AlN(0001), with NH2 on three in four of the top Al atoms and NH3 on the rest, etch step *Al + *NH2 + HI(g) → *Al-I + NH3(g) (HI turning NH2 into NH3), 1.00 nm² cell; r2SCAN+rVV10 (remark: the polar slab has an unscreened field; the saddle covers only a later part of the step; the saddle may be that of another motion); outward dipole moment of the cell at the TS relative to the unreacted surface: -0.65 e Å
(2×1)-reconstructed Ge(100) surface with each dimer atom capped by a single F, etch step (*Ge)2(*GeF)GeF + F2(g) → (*Ge)2GeF2 + *GeF2 (F2 breaking the Ge-Ge dimer bond), simulation box with 1.28 nm² in-plane area; r2SCAN+rVV10; outward surface dipole change per cell from before to after the step, with any gas-phase product removed: -0.03 e Å
hydroxylated α-quartz SiO₂(0001) (9.7 geminal silanols/nm²), etch step (*O)2SiF2 + HCl(g) + NH3(g) → (*O)SiClF2 + *OH + NH3(g) (HCl breaking the Si-O back bond, with NH3 as the proton's relay), simulation box with 1.44 nm² in-plane area; r2SCAN+rVV10 (remark: the saddle covers only a later part of the step); outward dipole moment of the cell at the TS relative to the unreacted surface: 0.21 e Å
Si(100)-(2×1), with one Cl on each dimer atom, etch step (*Si)2(*SiCl)SiCl + HCl(g) → (*Si)2SiCl2 + *SiHCl (HCl breaking the Si-Si dimer bond; doped with P; P in place of a subsurface Si, two bonds from the site), 1.18 nm² cell; r2SCAN+rVV10 (remark: a state is metallic, and so sensitive to the k-mesh); outward dipole moment of the cell at the TS relative to the unreacted surface: -0.17 e Å; Hirshfeld charge on the reacting Cl atom at the transition state: -0.21 e; Hirshfeld charge on the reacting H atom at the transition state: -0.04 e
amorphous Al₂O₃ with an areal fluorine density of 7.2 atoms/nm², etch step *AlF + HCl(g) → *AlF-Cl + H (on 1 O) (HCl splitting its H-Cl bond), at a site with one Al that starts bonded to F at 1.78, O at 1.80, O at 1.88, O at 1.88 and O at 1.88 Å, 1.11 nm² cell; r2SCAN+rVV10 (remark: a surface atom is also pulled from its site; one patch of a glass that a learned potential made; one site of one small amorphous model; the surface is metastable, as it has a lower form); change in outward dipole moment per cell from the initial surface to the adsorbed products: -0.09 e Å
H-covered AlN(0001)-2×2 with N adatoms, neutral Ga atom on Al's site, simulation box cross-sectional area: 1.00 nm2; r2SCAN+rVV10; change in the cell's outward dipole (with Ga in the top atomic layer (a covered site), from the slab with Ga in the fifth atomic layer): 0.04 e Å; change in the cell's outward dipole (with Ga in the top atomic layer (a site that bears an adatom), from the slab with Ga in the fifth atomic layer): -0.01 e Å; change in the cell's outward dipole (with Ga in the third atomic layer, from the slab with Ga in the fifth atomic layer): -0.01 e Å
β-Si₃N₄(0001) surface with 6.0 NH₂ groups and 6.0 NH groups per nm², etch step (*N)2(*NH)Zr(NH2) + HCl(g) → (*N)2(*NH)ZrCl + NH3(g) (HCl replacing NH2; Zr in place of the reacting Si atom; the site also has a dative bond to *NH), simulation box with 1.50 nm² in-plane area; r2SCAN+rVV10; outward surface dipole change per cell from before to after the step, with any gas-phase product removed: -0.42 e Å
Si₀.₅Ge₀.₅(100)(2×1) with two H per dimer (one on each atom), etch step (*Si)SiH3 + *Ge-H → *Si + *Ge + SiH4(g) (SiH4 leaving, with a neighbour's H; once the site has reacted with 2 H2), before its 2.35 Å bond breaks, the reacting Si has bonded neighbors H at 1.48, 1.48, 1.49 Å and Si at 2.35 Å, simulation cell area 1.22 nm²; r2SCAN+rVV10 (remark: may include the relief of strain in an etched pit; one random arrangement of the alloy); outward surface dipole change per cell from before to after the step, with any gas-phase product removed: -0.02 e Å
clean GaP(110) slab, reaction Al(CH3)3(g) → Al(CH3)2* + CH3* (dissociative adsorption; Al(CH3)2 goes to the P atom and CH3 to the Ga atom) at two bonded surface atoms (bare Ga and bare P), simulation box cross-sectional area: 1.25 nm2; r2SCAN+rVV10; outward dipole moment of the cell at the transition state relative to the unreacted surface: 0.26 e Å; change in the cell's outward dipole (with the products adsorbed, from the surface before the step): 0.31 e Å
(0001)-oriented 4H-SiC in which every outermost silicon atom carries one fluorine atom, etch step (*C)3SiF + HF(g) → (*C)2SiF2 + *CH (HF breaking the Si-C back bond), simulation box with 0.98 nm² in-plane area; r2SCAN+rVV10 (remark: on the hexagonally stacked one of this polytype's two terraces); change in outward dipole moment per cell from the initial surface to the adsorbed products: 0.02 e Å